Calculations on a free-standing 1.17 nm thick (110) film of Ta (Im-3m) (5 atomic layers, with 6.5 Cl atoms/nm² adsorbed in an ordered layer on the top face, 300 K, current along [1-1-1]) with PBEsol + non-self-consistent spin-orbit coupling on rescaled r2SCAN geometries (remark: not checked against measurements) yield a G_ball/W (ΔEF = -0.2 eV) of 17.5 G₀/nm, a G_ball/W (ΔEF = -0.1 eV) of 17.1 G₀/nm, a G_ball/W (ΔEF = +0.1 eV) of 15.7 G₀/nm and a G_ball/W (ΔEF = +0.2 eV) of 14.8 G₀/nm.
With r2SCAN, we obtain for a free-standing (111) slab, 1.24 nm thick, of copper (Fm3̄m, no. 225) (6 atomic layers, with 9 N atoms/nm² adsorbed in an ordered layer on the top face, 300 K, current along [10-1]) (remark: not checked against measurements; the adsorbed layer is unstable against desorbing as molecules) a G_ball/W (ΔEF = -0.2 eV) of 11.5 G₀/nm, a G_ball/W (ΔEF = -0.1 eV) of 11.8 G₀/nm, a G_ball/W (ΔEF = +0.1 eV) of 11.2 G₀/nm and a G_ball/W (ΔEF = +0.2 eV) of 10.8 G₀/nm.
With PBEsol on rescaled r2SCAN geometries, we obtain for a free-standing (110) slab, 1.9 nm thick, of ruthenium aluminide (Pm3̄m, no. 221) (9 atomic layers, with 7.9 F atoms/nm² adsorbed in an ordered layer on the top face, 300 K, current along [1-10]) (remark: not checked against measurements) a conductance per unit width in the ballistic limit of 20.5 G₀/nm, a ballistic conductance normalised to cross-sectional area of 0.839 ×10¹⁵ S/m², a ballistic conductance per unit area relative to bulk of 0.612 and a σ/σ_bulk (same constant τ) of 0.443.
Calculations on a free-standing 1.82 nm thick (110) film of NiAl (Pm-3m) (9 atomic layers, with 8.6 F atoms/nm² adsorbed in an ordered layer on the top face, 300 K, current along [1-10]) with RPBE on rescaled r2SCAN geometries (remark: not checked against measurements) yield a G_ball/W (ΔEF = -0.2 eV) of 19.7 G₀/nm, a G_ball/W (ΔEF = -0.1 eV) of 20.1 G₀/nm, a G_ball/W (ΔEF = +0.1 eV) of 19.6 G₀/nm and a G_ball/W (ΔEF = +0.2 eV) of 19.3 G₀/nm.